First-principles data

TiWCN (P3m1, no. 156); r2SCAN meta-GGA; density of states within about 0.4 eV of the Fermi energy: 0.166 states/eV per atom; spin polarization P close to the Fermi level: -9.07 %; maximum local spin moment: 0.738 μB